compound	symmetry	case	theory	γ_surf [J/m2]
LiAuSb	F-43m, no. 216	(1 1 0) facet	DFT (r2SCAN)	0.7